Computed values

According to transition-state theory on r2SCAN+rVV10, the reaction SiHCl3(g) → SiHCl2* + Cl* (dissociative adsorption) at the two atoms of one dimer (bare Si and bare Si) on otherwise H-covered Si(001)-2×1, with one Ge atom in the nearest like top site that isn't bonded to the site (2.36 nm² cell) (remark: this method missed its lab check on barriers) has a log10 of the rate of crossing the barrier in s⁻¹ (from the gas at 1 Torr, per free site, 400 °C) of 1.9, a log10 of the rate of crossing the barrier in s⁻¹ (from the gas at 1 Torr, per free site, 600 °C) of 1.8, a log10 of the rate of crossing the barrier in s⁻¹ (from the gas at 1 Torr, per free site, 800 °C) of 1.8, a log10 of the rate of crossing the barrier in s⁻¹ (from the gas at 1 Torr, per free site, 1000 °C) of 1.8, a log10 of the rate constant of crossing the barrier in s⁻¹ (from the adsorbed state, 400 °C) of 10.5 and a log10 of the rate constant of crossing the barrier in s⁻¹ (from the adsorbed state, 600 °C) of 10.8. According to transition-state theory on RPBE//r2SCAN+rVV10, the etch step (*Ge)2SiF2 + HF(g) → (*Ge)SiF3 + *GeH (HF breaking the Si-Ge back bond; once the site has reacted with 1 F2; Ge in place of two of the site's Si neighbours) on Si(100)-(2×1):F with one F on each dimer atom (surface area of 1.18 nm² per cell) (remark: r2SCAN+rVV10 missed its lab check on barriers) has a log10 of the rate of crossing the barrier in s⁻¹ (from the gas at 1 Torr, per free site, 25 °C) of -19.3, a log10 of the rate of crossing the barrier in s⁻¹ (from the gas at 1 Torr, per free site, 250 °C) of -9.9 and a log10 of the rate of crossing the barrier in s⁻¹ (from the gas at 1 Torr, per free site, 600 °C) of -4.8. According to transition-state theory on r2SCAN+rVV10, the reaction O-Si(SiCl3)Cl2* + H2O → O-Si(SiCl3)Cl(OH)* + HCl (co-reactant's ligand exchange; following O-H* + Si2Cl6 → O-Si(SiCl3)Cl2* + HCl; the grafted Si is bonded to one O of the surface; SiCl3 = trichlorosilyl) on amorphous SiO₂ with 4.1×10¹⁴ OH/cm² (A = 1.45 nm² per surface cell) (remark: this method missed its lab check on barriers; a higher saddle may lie on the way; one patch of a glass that a learned potential made) has a log10 of the rate of crossing the barrier in s⁻¹ (from the gas at 1 Torr, per free site, 100 °C) of 0.5, a log10 of the rate of crossing the barrier in s⁻¹ (from the gas at 1 Torr, per free site, 200 °C) of 0.6, a log10 of the rate of crossing the barrier in s⁻¹ (from the gas at 1 Torr, per free site, 300 °C) of 0.6, a log10 of the rate of crossing the barrier in s⁻¹ (from the gas at 1 Torr, per free site, 400 °C) of 0.7, a log10 of the rate constant of crossing the barrier in s⁻¹ (from the adsorbed state, 100 °C) of 4.5 and a log10 of the rate constant of crossing the barrier in s⁻¹ (from the adsorbed state, 200 °C) of 5.9.